ordered W0.25Mo0.75Te0.5SeS0.5 [P3m1] | r2SCAN+rVV10 | interband absorption onset energy 1.07 eV | solar-weighted absorptance of an optically thick sample 59 % | VLT (10 nm film) 26 % | hyperbolic bandwidth 0.00 eV | mean imaginary part of the interband dielectric function from 800 to 2500 nm 1.3
CoCuAs [P4/nmm] | r2SCAN | σ_abs/V for a small spherical nanoparticle in water at λ = 400–700 nm 17 μm²/μm³ | σ_abs/V for a small spherical nanoparticle in water at λ = 700–1350 nm 6.1 μm²/μm³